DFT results

B31 nickel monosilicide, -2% biaxial strain in the (001) plane
functional: GGA-PBE
remark: doubtful
strain energy per atom: 9.154 meV per atom

TaMoSe4, 2D sheet, +1.5% uniaxial strain in its plane, at right angles to a shortest lattice vector
functional: PET-MAD-S 1.6 (machine-learned potential)
strain energy per atom: 1.926 meV per atom
uniaxial stress (tension positive): 1.235 N/m

PbCdSeTe (R3m), -1.6% uniaxial strain along [0001]
functional: PET-OMat-S (machine-learned potential)
strain energy per atom: 0.972 meV per atom
uniaxial tensile stress (negative in compression): -0.593 GPa

tetragonal HgBa2CoO4 (P4/mmm, No. 123), +1.5% uniaxial strain along [100]
functional: PET-OMat-S (machine-learned potential)
strain energy per atom: 1.004 meV per atom
uniaxial tensile stress (negative in compression): 1.128 GPa